Compound	System	Functional	Remark	Result
Mo(100) slab with a single Zn-for-Mo substitution at 3.0 Å depth	-	rev-vdW-DF2	this method missed its lab check on pure metals	substitution energy (Zn taken from solid Zn, Mo returned to solid Mo) 0.45 eV; segregation energy (from the like site 4.6 Å deep, negative if this site is favored) -0.42 eV
single Sb-for-Ni substitution 0.3 Å under the mixed Ni–Si termination of NiSi(111)	lattice parameters b < a < c, Sb moves off the lattice site on relaxation	BEEF-vdW on rescaled rev-vdW-DF2 geometries	the same calculation in rev-vdW-DF2 missed its lab check on pure metals	substitution energy (Sb taken from gaseous SbH3 minus 3/2 H2, Ni returned to ferromagnetic solid Ni) -0.89 eV
single Mo-for-Pt substitution 4.0 Å under the terminating Si plane of PtSi(011)	indices refer to a cell with b < a < c	rev-vdW-DF2	this method missed its lab check on pure metals	substitution energy (Mo taken from solid Mo, Pt returned to solid Pt) 0.87 eV
S in place of one Al atom in the top plane of the Al/Ni-terminated NiAl(110) surface	S relaxes off the site	BEEF-vdW on rescaled rev-vdW-DF2 geometries	the same calculation in rev-vdW-DF2 missed its lab check on pure metals	substitution energy (S taken from gaseous H2S minus H2, Al returned to solid Al) 0.63 eV; segregation energy (from the like site 4.2 Å deep, negative if this site is favored) -1.94 eV
single P-for-W substitution 5.1 Å under the terminating Si plane of tetragonal WSi2(112)	-	r²SCAN+rVV10 on rescaled rev-vdW-DF2 geometries	the same calculation in rev-vdW-DF2 missed its lab check on pure metals	substitution energy (P taken from gaseous PH3 minus 3/2 H2, W returned to solid W) 4.41 eV
Ni in place of one Ta atom 4.0 Å below the Al-terminated Al3Ta(110) surface	-	RPBE on rescaled rev-vdW-DF2 geometries	the same calculation in rev-vdW-DF2 missed its lab check on pure metals	substitution energy (Ni taken from ferromagnetic solid Ni, Ta returned to solid Ta) 0.75 eV
N in place of one Si atom in the top plane of the Mo/Si-terminated tetragonal MoSi2(110) surface	relaxed N position: off-site	RPBE on rescaled rev-vdW-DF2 geometries	the same calculation in rev-vdW-DF2 missed its lab check on pure metals	substitution energy (N taken from gaseous NH3 minus 3/2 H2, Si returned to solid Si) 1.88 eV; segregation energy (from the like site 4.5 Å deep, negative if this site is favored) -2.47 eV
F in place of one Si atom in the top plane of the Ru/Si-terminated CsCl-type RuSi(110) surface	relaxed F position: off-site	rev-vdW-DF2	this method missed its lab check on pure metals	substitution energy (F taken from gaseous HF minus ½ H2, Si returned to solid Si) 1.42 eV; segregation energy (from the like site 4.2 Å deep, negative if this site is favored) -2.27 eV
Zn in place of one Ti atom 1.8 Å below the Si-terminated C54-TiSi2(111) surface	axes a < b < c, Zn relaxes off the site	rev-vdW-DF2	this method missed its lab check on pure metals; the clean surface is partly reconstructed	substitution energy (Zn taken from solid Zn, Ti returned to solid Ti) 2.46 eV; segregation energy (from the like site 4.7 Å deep, negative if this site is favored) -0.96 eV
Ru(0001) with one top-layer Ru atom replaced by Cu	-	BEEF-vdW on rescaled rev-vdW-DF2 geometries	the same calculation in rev-vdW-DF2 missed its lab check on pure metals	substitution energy (Cu taken from solid Cu, Ru returned to solid Ru) -0.02 eV; segregation energy (from the like site 4.2 Å deep, negative if this site is favored) -0.82 eV
single Ga-for-Al substitution 4.2 Å under the mixed Al–Ru termination of RuAl(110)	-	RPBE on rescaled rev-vdW-DF2 geometries	the same calculation in rev-vdW-DF2 missed its lab check on pure metals	substitution energy (Ga taken from gaseous GaH3 minus 3/2 H2, Al returned to solid Al) -0.41 eV
Cu(100) with one top-layer Cu atom replaced by Ag	-	BEEF-vdW on rescaled rev-vdW-DF2 geometries	the same calculation in rev-vdW-DF2 missed its lab check on pure metals	substitution energy (Ag taken from solid Ag, Cu returned to solid Cu) -0.13 eV; segregation energy (from the like site 5.4 Å deep, negative if this site is favored) -0.56 eV
single Ge-for-Co substitution 3.0 Å under the mixed Co–Si termination of CoSi(100)	-	rev-vdW-DF2	this method missed its lab check on pure metals; the clean slab may be magnetic; metastable, as a structure with a displaced host atom lies over 1 eV lower	substitution energy (Ge taken from solid Ge, Co returned to ferromagnetic solid Co) 2.88 eV
Br in place of one Mo atom 0.6 Å below the Si-terminated Mo3Si(110) surface	Br relaxes off the site	BEEF-vdW on rescaled rev-vdW-DF2 geometries	the same calculation in rev-vdW-DF2 missed its lab check on pure metals; metastable, as the impurity lies lower away from the site	substitution energy (Br taken from gaseous HBr minus ½ H2, Mo returned to solid Mo) 1.26 eV; segregation energy (from the like site 4.1 Å deep, negative if this site is favored) -3.69 eV
Rh(111) slab with a single Sn-for-Rh substitution at 2.2 Å depth	-	BEEF-vdW on rescaled rev-vdW-DF2 geometries	the same calculation in rev-vdW-DF2 missed its lab check on pure metals	substitution energy (Sn taken from solid α-Sn, Rh returned to solid Rh) -0.79 eV; segregation energy (from the like site 4.3 Å deep, negative if this site is favored) -0.25 eV
δ-Ni2Si(100) slab in which one Ni atom 4.4 Å below the Ni-terminated surface is replaced by Ta	indices refer to a cell with b < a < c	BEEF-vdW on rescaled rev-vdW-DF2 geometries	the same calculation in rev-vdW-DF2 missed its lab check on pure metals; the clean slab may be magnetic; run without spin, though it may be magnetic	substitution energy (Ta taken from solid Ta, Ni returned to ferromagnetic solid Ni) 0.97 eV
single Ge-for-Ir substitution 2.3 Å under the mixed Al–Ir termination of IrAl(110)	-	RPBE on rescaled rev-vdW-DF2 geometries	the same calculation in rev-vdW-DF2 missed its lab check on pure metals	substitution energy (Ge taken from solid Ge, Ir returned to solid Ir) 2.38 eV; segregation energy (from the like site 4.4 Å deep, negative if this site is favored) -0.86 eV
As-substituted RhAl(110) (one Al replaced in the terminating Al/Rh plane)	-	BEEF-vdW on rescaled rev-vdW-DF2 geometries	the same calculation in rev-vdW-DF2 missed its lab check on pure metals	substitution energy (As taken from gaseous AsH3 minus 3/2 H2, Al returned to solid Al) -0.24 eV; segregation energy (from the like site 4.3 Å deep, negative if this site is favored) -2.17 eV
Ti in place of one Si atom in the top plane of the Co/Si-terminated CoSi2(110) surface	-	r²SCAN+rVV10 on rescaled rev-vdW-DF2 geometries	the same calculation in rev-vdW-DF2 missed its lab check on pure metals	substitution energy (Ti taken from solid Ti, Si returned to solid Si) 0.07 eV; segregation energy (from the like site 3.8 Å deep, negative if this site is favored) 0.23 eV
Ge_Si in TaSi2(10-12) (Si termination, depth 4.2 Å)	-	r²SCAN+rVV10 on rescaled rev-vdW-DF2 geometries	the same calculation in rev-vdW-DF2 missed its lab check on pure metals	substitution energy (Ge taken from solid Ge, Si returned to solid Si) 0.46 eV
single I-for-Nb substitution 1.2 Å under the terminating Si plane of NbSi2(10-12)	relaxed I position: off-site	RPBE on rescaled rev-vdW-DF2 geometries	the same calculation in rev-vdW-DF2 missed its lab check on pure metals; a host atom moved far off its site	substitution energy (I taken from gaseous HI minus ½ H2, Nb returned to solid Nb) 1.67 eV
N in place of one Ir atom 2.2 Å below the stepped Ir(211) surface	N relaxes off the site	r²SCAN+rVV10 on rescaled rev-vdW-DF2 geometries	the same calculation in rev-vdW-DF2 missed its lab check on pure metals; metastable, as the impurity lies over 1 eV lower away from the site	substitution energy (N taken from gaseous NH3 minus 3/2 H2, Ir returned to solid Ir) 3.97 eV; segregation energy (from the like site 4.6 Å deep, negative if this site is favored) -0.76 eV
Ta in place of one Al atom 5.5 Å below the Al-terminated γ-TiAl(110) surface	indices of the four-atom cell	BEEF-vdW on rescaled rev-vdW-DF2 geometries	the same calculation in rev-vdW-DF2 missed its lab check on pure metals	substitution energy (Ta taken from solid Ta, Al returned to solid Al) 1.08 eV
W(110) slab with a single Ag-for-W substitution at 4.4 Å depth	-	RPBE on rescaled rev-vdW-DF2 geometries	the same calculation in rev-vdW-DF2 missed its lab check on pure metals	substitution energy (Ag taken from solid Ag, W returned to solid W) 2.50 eV
one arsenic atom incorporated on the aluminum sublattice in the outermost plane of the aluminum-terminated (110) face of Al3Ti	-	rev-vdW-DF2	this method missed its lab check on pure metals	substitution energy (As taken from gaseous AsH3 minus 3/2 H2, Al returned to solid Al) -1.73 eV; segregation energy (from the like site 5.4 Å deep, negative if this site is favored) -0.65 eV
N_Si in IrSi(011) (Si termination, depth 4.5 Å)	lattice parameters b < a < c, N moves off the lattice site on relaxation	r²SCAN+rVV10 on rescaled rev-vdW-DF2 geometries	the same calculation in rev-vdW-DF2 missed its lab check on pure metals	substitution energy (N taken from gaseous NH3 minus 3/2 H2, Si returned to solid Si) 5.51 eV